Simulation summary

r2SCAN meta-GGA predicts that NdFe2Ge2 (I4/mmm) has a minimum Fe–Ge interatomic distance of 2.47 Å and a minimum Nd–Ge interatomic distance of 3.11 Å.
r²SCAN+rVV10 gives LiEuGdSe3 (C2/m) a minimum Li–Se interatomic distance of 2.57 Å, a minimum Gd–Se interatomic distance of 2.84 Å and a minimum Eu–Se interatomic distance of 3.06 Å.
r2SCAN meta-GGA gives Sc3RuGa3Si2 (P-62m) a minimum Ga–Si interatomic distance of 2.54 Å, a minimum Ru–Ga interatomic distance of 2.58 Å and a minimum Sc–Ru interatomic distance of 2.76 Å.
r2SCAN meta-GGA predicts that SrAu2Sn2 (P21/m) has a minimum Au–Sn interatomic distance of 2.69 Å and a minimum Sr–Au interatomic distance of 3.37 Å.
r2SCAN meta-GGA predicts that Hf5Co2 (C2/c) has a minimum Hf–Co interatomic distance of 2.51 Å.
r²SCAN+rVV10 gives La8CSe4S3 (R-3m) a minimum La–C interatomic distance of 2.73 Å, a minimum La–S interatomic distance of 2.91 Å and a minimum La–Se interatomic distance of 3.03 Å.
r2SCAN meta-GGA predicts that La2GaGe6 (C2/m) has a smallest germanium–germanium separation d_min of 2.47 Å, a minimum Ga–Ge interatomic distance of 2.57 Å and a minimum La–Ge interatomic distance of 3.17 Å.
r2SCAN meta-GGA gives ZrFe4B4 (P4_2/nmc) a smallest boron–boron separation d_min of 1.74 Å, a minimum Fe–B interatomic distance of 2.02 Å and a minimum Zr–Fe interatomic distance of 2.76 Å.
r²SCAN+rVV10 predicts that FrCuUSe3 (Cmcm) has a minimum Cu–Se interatomic distance of 2.42 Å, a minimum U–Se interatomic distance of 2.82 Å and a minimum Fr–Se interatomic distance of 3.66 Å.
r2SCAN meta-GGA gives Ca3Pt4Ga7 (C2/m) a minimum Pt–Ga interatomic distance of 2.52 Å, a minimum Ca–Pt interatomic distance of 2.94 Å and a minimum Ca–Ga interatomic distance of 3.03 Å.
r2SCAN meta-GGA gives TaAuZn2 (P4/mmm) a minimum Au–Zn interatomic distance of 2.75 Å and a minimum Ta–Zn interatomic distance of 2.82 Å.
r2SCAN meta-GGA gives CaCo2Ga2B (P4/mmm) a minimum Co–B interatomic distance of 1.96 Å, a minimum Co–Ga interatomic distance of 2.44 Å and a minimum Ca–B interatomic distance of 2.76 Å.
r²SCAN+rVV10 predicts that Au3VSe4 (P-43m) has a minimum V–Se interatomic distance of 2.43 Å and a minimum Au–Se interatomic distance of 2.53 Å.
r2SCAN meta-GGA gives SrCuGa (P2_13) a minimum Cu–Ga interatomic distance of 2.37 Å and a minimum Sr–Cu interatomic distance of 3.12 Å.
r²SCAN+rVV10 predicts that BaYTe2 (R-3m) has a minimum Y–Te interatomic distance of 3.12 Å and a minimum Ba–Te interatomic distance of 3.42 Å.
r2SCAN meta-GGA gives YB3O6 (Ibam) a minimum B–O interatomic distance of 1.33 Å and a minimum Y–O interatomic distance of 2.38 Å.